When RbKTeO4 in Ama2, no. 40 is calculated with r2SCAN meta-GGA, the net magnetization is 0.00 μB per atom.